Simulation summary

BaAgSeF (P4/nmm); HSE06 (remark: without LO-TO splitting); ω_max(Γ): 262 cm^-1
tetragonal Ba3SnO4 (I4/mmm); r2SCAN+rVV10; near-Fermi-level density of states (DOS, window half-width ≈ 0.2 eV): 0.164 states/eV per atom
Mg7CdO8 (Cmmm); r2SCAN; cell volume per atom: 9.8 Å^3/atom
rhombohedral Al5AsSb4 (R3m), 1.5 GPa; HSEsol; computed minimum direct band gap: 1.199 eV